Formula  Case  Method  Remark  Oxygen-17 quadrupolar coupling C_Q [MHz]  Asymmetry parameter of the nuclear quadrupole interaction
InGaZnO₄ (amorphous, quench rate = 3 K/ps)  O atom (of a hydroxyl; neighbours Zn at 2.13 Å (which has 5 O), In at 2.21 Å (5 O), In at 2.49 Å (6 O); H at 0.970 Å; 0.97 Å from the defect) at interstitial H (charge +1; as a hydroxyl; nearest metals Zn at 2.4 Å, Zn at 2.5 Å, In at 2.6 Å, In at 2.8 Å and Ga at 3.3 Å)  DFT (r2SCAN)  such values missed their lab check; a learned potential made the glass  -5.82  0.21